Simulation summary

[r2SCAN+rVV10] Sr2La4P3O2 [I4/mmm]: real permittivity ε′ at 633 nm = 5.3, ε_2 at 633 nm = 5.0
[r2SCAN] rubidium europium tungsten oxide RbEuW2O8 [C2/c]: average volume per atom = 14 Å³ per atom
[r2SCAN] La4Rh3Au [Pmm2]: plasma frequency = 3.75 eV, root mean square (RMS) electron velocity on the Fermi surface = 4.79 ×10⁵ m/s, resistivity–mean free path product (ρλ) = 17.5 ×10⁻¹⁶ Ω m², smallest principal plasma frequency = 3.32 eV, maximum plasma frequency = 4.02 eV, product of resistivity and electron mean free path along the most favourable axis = 15.7 ×10⁻¹⁶ Ω m²
[r2SCAN+rVV10] TbBiCl6 [C2] (remark: 4f levels left out): E_hull = 37 meV atom⁻¹, calculated density = 3.95 g/cm3, formation energy with SOC = -1.891 eV/atom
[r2SCAN] HfZrCTe [P-3m1]: unscreened Drude ħω_p = 3.36 eV, smallest eigenvalue of the unscreened plasma frequency tensor = 2.94 eV, lowest plasmon energy = 19.03 eV, Q_LSP (−ε′/ε″) at 633 nm = 0.00, percentage of solar radiation absorbed by an opaque slab = 50 %, light transmittance τ_v of a 10 nm layer = 38 %
[r2SCAN] intermetallic ZrPtAl2 [Pnma]: mean atoms-in-molecules (AIM) basin volume for Zr = 15.2 Å³, mean atoms-in-molecules (AIM) basin volume for Pt = 29.5 Å³, mean atoms-in-molecules (AIM) basin volume for Al = 11.4 Å³
[r2SCAN+U] copper nickel gallium fluoride CuNiGaF6 [P-31c]: electron effective mass = 0.50 m_0
[r2SCAN] intermetallic MgAg2In [P6_3/mmc]: 400–700 nm absorption cross section per volume of a sphere in water in the small-particle limit = 11 μm²/μm³, 700–1350 nm absorption cross section per volume of a sphere in water in the small-particle limit = 6.7 μm²/μm³